Calculated properties

Compound & Case & Theory & Remark & Result \\
\hline
Ti-substituted wurtzite Zn$_{0.67}$Mg$_{0.33}$O (cation-site fraction 2.08%) with compensating cation vacancies (cation-site fraction 2.08%) & zero stress, one Zn$_{30}$Mg$_{16}$TiO$_{48}$ special quasirandom structure (SQS), single-domain & DFT-LDA & not checked against measurements & stress-form piezoelectric constant (e33) 1.51 C/m²; stress-form piezoelectric constant (e31) -0.61 C/m²; stress-form piezoelectric constant (e15) -0.45 C/m²; e$_{31}$,eff of a substrate-clamped thin film -1.52 C/m² \\
boron-doped wurtzite GaN (4.17% of cation sites) & (0001) thin film under -1% biaxial strain, one quasirandom Ga$_{46}$B$_{2}$N$_{48}$ supercell, monodomain state & DFT-LDA & not checked against measurements & stress-form piezoelectric constant (e33) 0.66 C/m²; stress-form piezoelectric constant (e31) -0.55 C/m²; stress-form piezoelectric constant (e15) -0.36 C/m²; e$_{31}$,eff of a substrate-clamped thin film -0.71 C/m² \\
polar Pca2₁ phase of HfO$_{2}$ with 12.5 cat.% Y and 12.5 cat.% Ta & 0 GPa, Hf$_{24}$Y$_{4}$Ta$_{4}$O$_{64}$ quasirandom supercell, single configuration, single domain, 1-axis on the long axis, 3-axis on the polarization vector as defined from cubic fluorite & r2SCAN+rVV10 & not checked against measurements & stress-form piezoelectric constant (e33) -1.56 C/m²; stress-form piezoelectric constant (e31) -1.80 C/m²; stress-form piezoelectric constant (e32) -1.51 C/m²; stress-form piezoelectric constant (e15) -0.26 C/m²; stress-form piezoelectric constant (e24) 0.70 C/m² \\
AlN (wurtzite), Ca content 8.33% and Zr content 8.33% of cation sites & (0001) thin film under -3% biaxial strain, one quasirandom Al$_{40}$Ca$_{4}$Zr$_{4}$N$_{48}$ supercell, monodomain state & DFT (PBEsol) & not checked against measurements & stress-form piezoelectric constant (e33) 1.12 C/m²; stress-form piezoelectric constant (e31) -0.79 C/m²; stress-form piezoelectric constant (e15) -0.63 C/m²; e$_{31}$,eff of a substrate-clamped thin film -1.19 C/m² \\
ZnO (wurtzite), Li content 16.7% and Y content 16.7% of cation sites & zero stress, one Zn$_{32}$Li$_{8}$Y$_{8}$O$_{48}$ special quasirandom structure (SQS), single-domain & DFT (PBEsol) & not checked against measurements & stress-form piezoelectric constant (e33) 1.59 C/m²; stress-form piezoelectric constant (e31) -0.50 C/m²; stress-form piezoelectric constant (e15) -0.40 C/m²; e$_{31}$,eff of a substrate-clamped thin film -1.39 C/m² \\
Al-substituted polar orthorhombic HfO$_{2}$ with Al on 6.25% of cation sites and 1.56% of the O sites vacant to compensate it & (111)-oriented film, ε = +1% (biaxial), one Hf$_{30}$Al$_{2}$O$_{63}$ special quasirandom structure, monodomain, x1 along the long cell axis, x3 along P referenced to fluorite & DFT (r2SCAN) & not checked against measurements & stress-form piezoelectric constant (e33) -1.35 C/m²; stress-form piezoelectric constant (e31) -2.67 C/m²; stress-form piezoelectric constant (e32) -1.71 C/m²; stress-form piezoelectric constant (e15) -0.53 C/m²; stress-form piezoelectric constant (e24) 0.76 C/m² \\
cation–anion codoped Pca2₁ ZrO$_{2}$ (Y on 12.5% of cation sites, F on 6.25% of anion sites) & 0 GPa, Zr$_{28}$Y$_{4}$O$_{60}$F$_{4}$ quasirandom supercell, single configuration, single domain, 1-axis on the long axis, 3-axis on the polarization vector as defined from cubic fluorite & r2SCAN+rVV10 & not checked against measurements & stress-form piezoelectric constant (e33) -1.37 C/m²; stress-form piezoelectric constant (e31) -1.27 C/m²; stress-form piezoelectric constant (e32) -1.49 C/m²; stress-form piezoelectric constant (e15) -0.17 C/m²; stress-form piezoelectric constant (e24) 0.66 C/m² \\
polar orthorhombic (Pca21) Hf0.5Zr0.5O2 & (001) film at -2% biaxial strain, one quasi-random Hf16Zr16O64 cell, single domain, axis 1 the long one and 3 along the polarization as counted from fluorite & r2SCAN+rVV10 & not checked against measurements & stress-form piezoelectric constant (e33) -0.90 C/m²; stress-form piezoelectric constant (e31) -0.90 C/m²; stress-form piezoelectric constant (e32) -1.71 C/m²; stress-form piezoelectric constant (e15) -0.05 C/m²; stress-form piezoelectric constant (e24) 0.81 C/m² \\
Zn,O-codoped wurtzite Al$_{0.75}$Sc$_{0.25}$N with 2.08% of the cation sites occupied by Zn and 2.08% of the anion sites by O & zero stress, one Al$_{35}$Sc$_{12}$ZnN$_{47}$O special quasirandom structure (SQS), single-domain & DFT-LDA & not checked against measurements & stress-form piezoelectric constant (e33) 2.47 C/m²; stress-form piezoelectric constant (e31) -0.77 C/m²; stress-form piezoelectric constant (e15) -0.31 C/m²; e$_{31}$,eff of a substrate-clamped thin film -2.23 C/m² \\
polar Pca2₁ phase of ZrO$_{2}$ with 6.25 cat.% Al and 3.12 cat.% W & 0 GPa, Zr$_{29}$Al$_{2}$WO$_{64}$ quasirandom supercell, single configuration, single domain, 1-axis on the long axis, 3-axis on the polarization vector as defined from cubic fluorite & r2SCAN+rVV10 & not checked against measurements & stress-form piezoelectric constant (e33) -2.29 C/m²; stress-form piezoelectric constant (e31) -2.55 C/m²; stress-form piezoelectric constant (e32) -2.43 C/m²; stress-form piezoelectric constant (e15) -0.38 C/m²; stress-form piezoelectric constant (e24) 0.94 C/m² \\
polar orthorhombic (Pca21) HfO2 with Sr on 6.25% of the cation sites and compensating vacancies on 3.12% of the O sites & (111) film at 0% biaxial strain, one quasi-random Hf30Sr2O62 cell, single domain, axis 1 the long one and 3 along the polarization as counted from fluorite & DFT (r2SCAN) & not checked against measurements & stress-form piezoelectric constant (e33) -1.24 C/m²; stress-form piezoelectric constant (e31) -1.57 C/m²; stress-form piezoelectric constant (e32) -1.65 C/m²; stress-form piezoelectric constant (e15) -0.39 C/m²; stress-form piezoelectric constant (e24) 0.45 C/m² \\
wurtzite AlN with Mg on 16.7% of the cation sites and Ta on 8.33% of the cation sites & (0001) film at -3% biaxial strain, one quasi-random Al36Mg8Ta4N48 cell, single domain & DFT-LDA & not checked against measurements & stress-form piezoelectric constant (e33) 1.27 C/m²; stress-form piezoelectric constant (e31) -0.77 C/m²; stress-form piezoelectric constant (e15) -0.54 C/m²; e$_{31}$,eff of a substrate-clamped thin film -1.21 C/m² \\
Sc-substituted polar orthorhombic Hf$_{0.5}$Zr$_{0.5}$O$_{2}$ with Sc on 6.25% of cation sites and 1.56% of the O sites vacant to compensate it & (111)-oriented film, ε = 0% (biaxial), one Hf$_{15}$Zr$_{15}$Sc$_{2}$O$_{63}$ special quasirandom structure, monodomain, x1 along the long cell axis, x3 along P referenced to fluorite & DFT (PBEsol) & not checked against measurements & stress-form piezoelectric constant (e33) -1.18 C/m²; stress-form piezoelectric constant (e31) -1.26 C/m²; stress-form piezoelectric constant (e32) -1.43 C/m²; stress-form piezoelectric constant (e15) -0.19 C/m²; stress-form piezoelectric constant (e24) 0.71 C/m² \\
Ca,O-codoped wurtzite AlN with 2.08% of the cation sites occupied by Ca and 2.08% of the anion sites by O & zero stress, one Al$_{47}$CaN$_{47}$O special quasirandom structure (SQS), single-domain & hybrid DFT (HSE06) & not checked against measurements & stress-form piezoelectric constant (e33) 1.57 C/m²; stress-form piezoelectric constant (e31) -0.61 C/m²; stress-form piezoelectric constant (e15) -0.33 C/m²; e$_{31}$,eff of a substrate-clamped thin film -1.09 C/m² \\
wurtzite AlN with P on 2.08% of the anion sites & stress-free, Al48PN47 cell, single domain & hybrid DFT (HSE06) & not checked against measurements & stress-form piezoelectric constant (e33) 1.52 C/m²; stress-form piezoelectric constant (e31) -0.58 C/m²; stress-form piezoelectric constant (e15) -0.31 C/m²; e$_{31}$,eff of a substrate-clamped thin film -1.02 C/m² \\
ZnO (wurtzite), Li content 4.17% and B content 4.17% of cation sites & zero stress, one Zn$_{44}$Li$_{2}$B$_{2}$O$_{48}$ special quasirandom structure (SQS), single-domain & hybrid DFT (HSE06) & not checked against measurements & stress-form piezoelectric constant (e33) 1.11 C/m²; stress-form piezoelectric constant (e31) -0.54 C/m²; stress-form piezoelectric constant (e15) -0.42 C/m²; e$_{31}$,eff of a substrate-clamped thin film -1.04 C/m² \\